{"compound": "all-amorphous HfO2-on-In3GaZn2O8 stack", "system": "Hf atom (bonded to 6 O at 1.96 to 2.41 Å; 2.1 Å from the defect's centre; 5.2 Å into the amorphous HfO2 from the other interface) at an O vacancy (charge 0; 5.5 Å into the amorphous HfO2 from the interface) in a stack", "method": "r²SCAN ΔSCF on HSE06 geometries", "remark": "atoms' shifts narrowly missed their lab check; one small model of the interface; the frozen core made Hf's shifts 21% too large in test molecules", "core-level Hf 4f binding-energy shift (relative to the same atom without the defect) [eV]": -0.56}